According to r²SCAN ΔSCF on r²SCAN+rVV10 geometries, a Hf atom (bonded to 4 Br, and to 2 O of the surface) of intact adsorbed HfBr4 on OH-terminated m-HfO2(-111) (terminal OH: 2.3 nm⁻², bridging OH: 2.3 nm⁻²) (coverage 0.76 per nm²) (remark: its lab check passed, but had no case like this; its calibration, in a metal, may not carry over; at best metastable, as a reacted form is lower; a bond of the surface opens; less sure for a transition metal in a compound) has a core-level Hf 4f7/2 binding energy (from the vacuum level of the adsorbate-free surface, calibrated to one measured line) of 22.10 eV.